clean Mo(110) surface, surface Mo atom (bonded to 10 Mo, and to Cl of the adsorbate; level with the adsorbate-free surface's top heavy atom; one of 4 alike) beside reacted BCl3 (split into BCl (on Mo) and 2 × Cl (on Mo)), θ = 0.89 nm⁻² by r²SCAN+rVV10 (remark: other products may be lower) -> shortest bond length Mo-Mo 2.60 Å, longest bond length Mo-Mo 3.16 Å, bond length Mo-Cl (to the adsorbate) 2.53 Å